crystal, space group, case, functional, remark, workfunction [eV]
HfWSi, "Pnma, no. 62", "(100) surface plane, 10.3 Å thin film", PBEsol, -, 3.5
ZrWO4, "I4_1/amd, no. 141", "(110) surface plane, 3.5 Å thin film", r²SCAN, -, 3.4
Ta4Pt5Zn, "P4/mmm, no. 123", "(101) surface plane, 5.6 Å thin film", HSE06, doubtful, 4.5
NbRuCu, "I4mm, no. 107", "(110) surface plane, 9.1 Å thin film", HISS, -, 4.6
LaIr2SnSb, "P4/nmm, no. 129", "(100) surface plane, 8.8 Å thin film", PBEsol, -, 4.1
Sc6FeZn5, "Immm, no. 71", "(001) surface plane, 6.9 Å thin film", PBEsol, -, 3.8
AuCu5, "Cmmm, no. 65", "(100) surface plane, 5.5 Å thin film", PBEsol, -, 4.8
Ti2Nb2CN3, P4mm, "(110) surface, 10.8 Å film", r²SCAN+rVV10, -, 3.2
Mn2Fe5, "P-1, no. 2", "(010) surface plane, 10.6 Å thin film", PBEsol, -, 4.1
Zr2Se3Te, -, "neutral Se-site vacancy (site 1 of 3) in a sheet, supercell size: 36 atoms", HSE06, doubtful, 4.7
K2MgCoH6, "P-3m1, no. 164", "(11-20) surface plane, 8.6 Å thin film", LDA, -, 2.6
Rh3Ni, "Pmmm, no. 47", "(110) surface plane, 8.6 Å thin film", r²SCAN, -, 5.1
Ti6TaIn5, Cmmm, "(010) surface, 19.7 Å film", HSE06, -, 4.4
L10 VRh, -, "(110) surface plane, 15.3 Å thin film", BEEF-vdW, -, 4.7
WRuNi2, "I-4m2, no. 119", "(100) surface plane, 3.7 Å thin film", HSE06, -, 4.7
WMo2Al8, C2/m, "(100) surface, 13.5 Å film", PBEsol, -, 4.1